DFT results

vdW-DF2 predicts that orthorhombic ScB$_7$N$_8$ [No. 44] (remark: doubtful: it includes the strain energy of another functional's geometry) has a formation energy of -0.97 eV/atom.

HSEsol predicts that trigonal K$_4$SbNbO$_6$ [No. 143] has a computed band gap of 3.87 eV.

MACE-MPA-0 (machine-learned potential) predicts that orthorhombic CuInSn$_2$O$_6$ [No. 25] (uniaxially strained by -1.2% along [001]) has an energy relative to the unstrained cell of 0.554 meV/atom and a uniaxial stress, positive in tension of -1.005 GPa.

PBE gives β-Si$_3$N$_4$ [No. 176] (uniaxially strained by -0.5% along [0001]) a lattice constant a of 7.668 Å, a lattice constant c of 2.911 Å, a density of 3.144 g/cm³, a mean distance to the nearest neighbour of 1.743 Å, a shortest distance from Si to its first shell of neighbours of 1.742 Å and a longest distance from Si to its first shell of neighbours of 1.747 Å. Experiment gives unstrained Si3N4 (β, P63/m) a = 7.608, c = 2.911 Å and a density of 3.1 g/cm³ (ceramic, hot-pressed).

PBEsol gives an isolated sheet of W$_2$S$_3$Se (in-plane uniaxial ε = -0.5%, ⊥ shortest lattice translation) (remark: doubtful) an electron affinity of 3.51 eV.

PBEsol predicts that hexagonal Y$_5$GaN$_6$ [No. 187] has an electron effective mass of 0.34 m_e.

MACE-MPA-0 (machine-learned potential) predicts that orthorhombic HfNb$_3$O$_8$ [No. 71] (under biaxial strain of -0.8% in the (001) plane) has an energy relative to the unstrained cell of 2.276 meV/atom and a mean in-plane stress, positive in tension of -3.782 GPa.

PBE predicts that rhombohedral Al$_4$P$_3$As [No. 160] (+4.5% shear deformation between [0001] and [11$\bar{2}$0]) (remark: without LO-TO splitting) has a highest zone-center phonon of 447 cm-1.

LDA predicts that orthorhombic ZrTiPb$_2$ [No. 51] (uniaxially strained by +2% along [100]) has a volume of 21.4 Å³/atom.

PBE gives hexagonal PdNiAs [No. 189] a lattice constant a of 6.240 Å, a lattice constant c of 3.783 Å, a density of 9.374 g/cm³, a mean distance to the nearest neighbour of 2.447 Å, a shortest distance from Pd to its first shell of neighbours of 2.550 Å and a longest distance from Pd to its first shell of neighbours of 3.272 Å. Experimentally, PdNiAs (majakite) has a density of 10.42 g/cm³ (X-ray density).

vdW-DF2 gives NiSi [Fm-3m] a formation energy of 0.18 eV/atom. Experiment gives NiSi (Pnma) a formation enthalpy of -85.3 kJ/mol (298 K).

AM05 predicts that cubic KTlCr$_2$F$_6$ [No. 225] (under biaxial strain of +1% in the (001) plane) has a magnetic moment of 0.80 μB/atom.